| Compound | Case | Theory | Remark | Calculated reaction energy of the conversion reaction [eV] |
|---|---|---|---|---|
| uncovered amorphous HfO2 surface | reaction Hf* + MoF6(g) → [1 Mo in Hf's place, with 2 F adsorbed]* + HfF4(g) at a top Hf atom (originally bonded to 5 O), surface unit cell of 1.19 nm² | rev-vdW-DF2//r2SCAN+rVV10 | not checked against measurements; one patch of a glass that a learned potential made | -3.38 |